Simulation summary

| Formula | System | Theory | Remark | Result |
|---|---|---|---|---|
| the reaction Si2H6* → SiH3SiH2* + H* on Rh(111) precovered with 11.9 F per nm² | 1.01 nm² cell | optB88-vdW//rev-vdW-DF2 | the same calculation in rev-vdW-DF2 missed its lab check on clean surfaces' barriers; an adsorbed state may be short-lived; it may split as it lands; the saddle has no imaginary mode on a rigid slab; a reactant or product has no intact minimum | activation barrier from the adsorbed reactant 0.15 eV |
| m-HfO2 | Si–Si defect pair (Si(Hf)–Si(Hf)), M_tot = 1 μ_B at q = -1, M_tot = 0 μ_B at q = -2 | r²SCAN | one charge is never the lowest (negative U) | mass-weighted displacement ΔQ between the charge states (-1/-2) 2.21 amu^½ Å; largest displacement of an atom between the charge states (-1/-2) 0.20 Å |
| oxidative addition reaction Ir(Me-amd)(CO)(g) + HI(g) → IrH(Me-amd)I(CO)(g) | Me-amd: N,N'-dimethylacetamidinate | PW6B95-D3(BJ)//ωB97X-D3(BJ) | the same calculation in ωB97M-V missed its lab check on transition metals' reaction enthalpies | reaction enthalpy at 298 K -242.4 kJ/mol |
| wurtzite GaN | Mn–F defect pair (Mn(Ga)–F(i)), charge +1, spin 1, about Cs symmetry, nucleus: Ga with 4 N at 1.93 to 1.98 Å, 3.23 Å from the atom with the most spin, mean of 2 alike | DD-PBE0 on HSE06 geometries | may be spin-contaminated | quadrupole coupling eQVzz/h of ⁶⁹Ga 20.3 MHz; net spin on the atom (in its Voronoi cell) 0.004 electrons |